DFT results

Calculations on GaCuPd2 (P4/mmm, #123) (+1.6% biaxial strain in the (001) plane, other dimensions held) with SCAN yield a N(E) within ~0.2 eV of E_F of 0.190 states/eV per atom and an average Fermi velocity of 6.260 10⁵ m/s.
Calculations on Al3Rh2Ru (P4/mmm, #123) (on the lattice of RuRh2Ga3) with optPBE-vdW yield a N(E) within ~0.2 eV of E_F of 0.304 states/eV per atom.
Calculations on C15 Co2Zr (Fd-3m, #227) (+1% biaxial strain in the (001) plane) with LAK yield a N(E) within ~0.2 eV of E_F of 1.246 states/eV per atom.
Calculations on MoCu2Cl6 (R-3, #148) (+0.75% biaxial strain in the (0001) plane) with rev-vdW-DF2 yield a N(E) within ~0.2 eV of E_F of 0.494 states/eV per atom, a DOS spin polarization near E_F of 99.99 %, a largest local spin magnetic moment μ_spin of 1.751 Bohr magnetons, an E(ε) − E(0) of 0.246 meV per atom and an avg. in-plane stress (+ = tension) of 0.469 GPa.
Calculations on NiPt5Co4 (P4/mmm, #123) (at 1.5 GPa) with DFT (PBEsol) yield a N(E) within ~0.2 eV of E_F of 1.112 states/eV per atom, a DOS spin polarization near E_F of -54.81 % and a largest local spin magnetic moment μ_spin of 1.855 Bohr magnetons.
Calculations on Mn3Al7 (P3m1, #156) with DFT (PBEsol) yield a N(E) within ~0.2 eV of E_F of 0.690 states/eV per atom, a DOS spin polarization near E_F of -5.40 % and a largest local spin magnetic moment μ_spin of 1.728 Bohr magnetons.
Calculations on Al3Pt2 (P-3m1, #164) with HSE12s yield a N(E) within ~0.2 eV of E_F of 0.152 states/eV per atom.
Calculations on Al3Cu3Ru4 (Cm, #8) (+0.8% biaxial strain in the (001) plane) with r2SCAN meta-GGA yield a N(E) within ~0.2 eV of E_F of 0.857 states/eV per atom, an E(ε) − E(0) of 0.937 meV per atom and an avg. in-plane stress (+ = tension) of 1.627 GPa.
With DFT (PBEsol), we obtain for Sn2In (I4/mmm, #139) a N(E) within ~0.2 eV of E_F of 0.513 states/eV per atom, an average Fermi velocity of 11.60 10⁵ m/s, an elastic tensor component C11 of 70.30 GPa, an elastic tensor component C12 of 34.95 GPa, an elastic tensor component C13 of 48.92 GPa and an elastic tensor component C33 of 49.20 GPa.
Calculations on Fe2SrSe6 (P-31m, #162) with vdW-DF2 (remark: doubtful: the cell's symmetry or starting geometry may have kept it from a lower structure) yield a N(E) within ~0.2 eV of E_F of 0.794 states/eV per atom, a DOS spin polarization near E_F of -17.17 % and a largest local spin magnetic moment μ_spin of 1.740 Bohr magnetons.
Calculations on WC (P4/nmm, #129) with r2SCAN meta-GGA yield a N(E) within ~0.2 eV of E_F of 0.463 states/eV per atom and an average Fermi velocity of 7.364 10⁵ m/s.
Calculations on Ta3HfN4 (C2/m, #12) (on the lattice of HfMo3N4) with vdW-DF-cx yield a N(E) within ~0.2 eV of E_F of 0.306 states/eV per atom.
Calculations on InAg2CuBa (I4mm, #107) (+3% uniaxial strain along [001], other dimensions held) with BEEF-vdW yield a N(E) within ~0.2 eV of E_F of 0.538 states/eV per atom.
Calculations on CsCl-type RhIn (Pm-3m) (+1% biaxial strain in the (110) plane) with OFR2 yield a N(E) within ~0.2 eV of E_F of 0.587 states/eV per atom, an average Fermi velocity of 3.860 10⁵ m/s, an E(ε) − E(0) of 1.864 meV per atom and an avg. in-plane stress (+ = tension) of 2.105 GPa.
With HISS, we obtain for Al4SnRhSc (P4/mmm, #123) (-0.5% biaxial strain in the (100) plane) a N(E) within ~0.2 eV of E_F of 0.232 states/eV per atom, an E(ε) − E(0) of 0.647 meV per atom and an avg. in-plane stress (+ = tension) of -1.210 GPa.
Calculations on Mn3Ge (Pm-3m, #221) (+1.5% uniaxial strain along [001]) with DFT-LDA yield a N(E) within ~0.2 eV of E_F of 1.185 states/eV per atom, an average Fermi velocity of 1.851 10⁵ m/s, a DOS spin polarization near E_F of 65.84 % and a largest local spin magnetic moment μ_spin of 1.558 Bohr magnetons. In experiments on unstrained Mn3Ge (D0_19, P63/mmc), the ordered moment is 2.4 μB (for Mn, 77 K, composition Mn3.4Ge).
Calculations on PtTaSe2Te2 (P-3m1, #164) with LDA (VWN) yield a N(E) within ~0.2 eV of E_F of 0.437 states/eV per atom.
With DFT (PBEsol), we obtain for CaIrO3-type Fe2O3 (-0.8% biaxial strain in the (001) plane) a N(E) within ~0.2 eV of E_F of 0.821 states/eV per atom, a DOS spin polarization near E_F of -88.47 % and a largest local spin magnetic moment μ_spin of 3.705 Bohr magnetons. Experimentally, unstrained Fe2O3 (α, corundum, R-3c) has an ordered moment of 5 μB (for Fe).
With DFT (PBEsol), we obtain for Lu2Ni4InSi3 (P-4m2) (on the lattice of La2Ni4InSi3) a N(E) within ~0.2 eV of E_F of 0.568 states/eV per atom.
With rSCAN, we obtain for SnSi3CGe3 (P3m1, #156) a N(E) within ~0.2 eV of E_F of 0.035 states/eV per atom.
Calculations on VBiF6 (Fm-3m, #225) with r2SCAN meta-GGA (remark: doubtful: the average over energy may be far from the value at the Fermi level itself, and can even change the other way) yield a N(E) within ~0.2 eV of E_F of 1.012 states/eV per atom.
With rev-vdW-DF2, we obtain for Ag4Cu4Ir (I4/mmm, #139) a N(E) within ~0.2 eV of E_F of 0.395 states/eV per atom.
With DFT-LDA, we obtain for GaPd2Ba (Pmmn, #59) a N(E) within ~0.2 eV of E_F of 0.370 states/eV per atom.
With M06-SX, we obtain for InPd2Zn (Fm-3m, #225) a N(E) within ~0.2 eV of E_F of 0.270 states/eV per atom and an average Fermi velocity of 13.29 10⁵ m/s.